Computed values

[harmonic transition-state theory on r²SCAN+rVV10//rev-vdW-DF2] bond scission of adsorbed SiH2I that gives SiH2* and I* on molybdenum (321) (remark: the same calculation in rev-vdW-DF2 missed its lab check on barriers; the saddle is mainly another motion than the bond's breaking): log10 of the forward rate coefficient in s⁻¹ at 200 °C = 10.7, log10 of the forward rate coefficient in s⁻¹ at 300 °C = 11.0, log10 of the forward rate coefficient in s⁻¹ at 400 °C = 11.2, base-10 logarithm of the per-site reverse rate constant in s⁻¹ at 300 °C and unit coverages = -9.0